crystal, symmetry, functional, result
NiPO4, Cmcm, r2SCAN+U, nickel site moment 1.76 μB
neptunium plutonium sulfide NpPu₃S₄, "Pm3̄m, cubic", r²SCAN, neptunium site moment 3.72 μB; plutonium site moment 5.04 μB
C₆H₄Cl₂CuN₂, "P2₁/c, monoclinic", r2SCAN+rVV10, copper site moment 0.60 μB
Hf-Fe-Pd compound HfFePd₆, "P4/mmm, tetragonal", r²SCAN, iron site moment 3.66 μB